DFT results

## GeCl$_4$ adsorbed on the clean m-ZrO$_2$($\bar{1}$11) surface, non-dissociative adsorption, θ = 0.75 nm⁻²
HSE06-D3//r²SCAN+rVV10 results
remark: not checked against measurements; at best metastable, as a reacted form is lower in r2SCAN+rVV10
E$_{ad}$ (negative values indicate attraction to the surface): -2.01 eV

## Ag in Fm$\bar{3}$m, No. 225, Zr_Ag at the (111) CTB
r²SCAN (VASP) results
ΔV$_{rel}$ at a site remote from the fault plane: -0.2 Å^3

## zinc-blende ZnS in F-43m, vacancy of Zn, net spin 0 μB at charge 0 and 1 μB at charge -1
r2SCAN results
remark: the spin is unsure; one charge is never the lowest (negative U); less sure for a partly filled level; this method missed its lab check
(−1/0) defect level above the top of the valence band: 0.15 eV
(−1/0) defect level below the bottom of the conduction band: 2.56 eV

## initially clean Cu(110) surface with N at a coverage of 16.7 × 10¹⁴ cm⁻², recoil ejection of N from the surface, N atom 0.05 Å below the topmost atom, with 4 N-Cu bonds to the surface, 6.146 eV recoil along the outward surface normal, 0.72 nm² cell, 0 K, single trajectory
r²SCAN molecular dynamics results
height gained by the nitrogen atom after 6.02 fs: 0.54 Å
height gained by the nitrogen atom after 12.94 fs: 1.07 Å
height gained by the nitrogen atom after 20.2 fs: 1.51 Å
height gained by the nitrogen atom after 32.44 fs: 2.03 Å
height gained by the nitrogen atom after 48.85 fs: 2.52 Å
height gained by the nitrogen atom after 71.31 fs: 3.02 Å